First-principles data

We ran DFT (r2SCAN) on SnGeSi6 [Pm] (remark: doubtful: the gap is so narrow that the bands may be crossed or inverted) and found that its calculated band gap is 0.06 eV.
When La2PtCu [Amm2] (-1.2% biaxial strain parallel to (100)) is calculated with DFT (PBEsol), the volume is 24.0 Å³ per atom.
When GaSiP [R3m] is calculated with PET-MAD-S 1.6 (machine-learned potential), the formation energy is -0.32 eV per atom.
When Zr2AuGa [I4/mmm] is calculated with DFT-LDA, the density of states within about 0.2 eV of the Fermi level is 0.870 states/eV per atom and the mean Fermi velocity is 4.371 10⁵ m/s.
We ran PET-OMat-S (machine-learned potential) on InGa2AlSb4 [I-4] and found that its lowest optical phonon at the zone centre (negative if imaginary) is 49.89 cm⁻¹, its mean lattice thermal conductivity at 300 K is 12.49 W/(m K), its lattice thermal conductivity across the c axis at 300 K is 13.08 W/(m K), its lattice thermal conductivity along the c axis at 300 K is 11.30 W/(m K) and its mean lattice thermal conductivity at 300 K with a single isotope of each element is 12.58 W/(m K).
We ran SCAN+rVV10 on Sc3S2 [R-3m] (+2.4% uniaxial deformation along [0001]) and found that its density of states within about 0.2 eV of the Fermi level is 0.846 states/eV per atom.
When AuAlSe2 [P2/c] is calculated with SevenNet-0 (machine-learned potential), the bulk modulus is 50 GPa.
When CdZn3Te4 [P-4m2] is calculated with DFT (PBEsol) (remark: doubtful), the mean electronic relative permittivity is 9.104 and the long-wavelength refractive index (mean over directions) is 3.017.
We ran DFT-LDA on SrCaRuH6 [F-43m] and found that its transverse speed of sound in a polycrystal is 3.067 km/s and its elastic Debye temperature is 460.9 K.
When YCsO2 [P63/mmc] is calculated with LDA+U (remark: without LO-TO splitting), the highest zone-center phonon frequency is 523 cm⁻¹.
We ran PET-OMAD-S (machine-learned potential) on Ba2MgS3 [Immm] and found that its bulk modulus is 48 GPa.
We ran AM05 on h-TiAl2 (-2% biaxial strain parallel to (100)) and found that its density of states within about 0.2 eV of the Fermi level is 0.458 states/eV per atom, its energy relative to the unstrained cell is 9.610 meV/atom and its mean in-plane stress, positive in tension is -5.073 GPa.
We ran AM05 on Zn5GaSn [P4/mmm] and found that its density of states within about 0.2 eV of the Fermi level is 0.329 states/eV per atom.
When Ba2ZnSbO6 [Fm-3m] is calculated with r²SCAN+D3(BJ), the density of states within about 0.2 eV of the Fermi level is 0.961 states/eV per atom.
When SrFe2O6 [P-31m] is calculated with LDA+U (remark: not the ground state), the net magnetic moment is 0.67 μB per atom.
When ScZrZn2 [P4/mmm] is calculated with optB86b-vdW, the calculated band gap is 0.00 eV.
When MgCdZn2Te2S2 [Cm] is calculated with PBEsol+D3(BJ) (remark: doubtful: it includes the strain energy of another functional's geometry), the formation energy is -0.63 eV per atom.
We ran r²SCAN+SOC on Sn3Si2 [R-3m] and found that its volume is 28.7 Å³ per atom.
We ran GLLB-SC on MgCd3Se2Te2 [Cmm2] and found that its hole mass (harmonic mean over directions) is 0.320 m_e.
We ran MACE-MPA-0 (machine-learned potential) on Ba4N2HCl [R-3m] and found that its formation energy is -0.95 eV per atom.
When CsRbH2S2 [Pm] (+0.75% biaxial strain parallel to (100)) is calculated with hybrid DFT (HSE06), the volume is 30.0 Å³ per atom.
We ran PET-OMat-S (machine-learned potential) on In2BAl2Sb5 [Imm2] (remark: without LO-TO splitting) and found that its highest zone-center phonon frequency is 514 cm⁻¹.
When Ga6PAs4Sb [P3m1] is calculated with DFT (PBEsol), the lowest optical phonon at the zone centre (negative if imaginary) is 33.80 cm⁻¹.
We ran vdW-DF3-opt1 on Ag2TiCl6 [R-3] and found that its formation energy is -1.23 eV per atom.